According to RPBE, Ta self-diffusion along the Σ3 (112)[1-10] symmetric tilt grain boundary in bcc Ta (remark: the same calculation in r2SCAN missed its lab check) has an Em of the Ta vacancy along [1-10] of 0.69 eV, an Em of the Ta vacancy along [11-1] of 0.37 eV, an Em^SIA along [1-10] for Ta of 1.17 eV and an Em^SIA along [11-1] for Ta of 0.00 eV.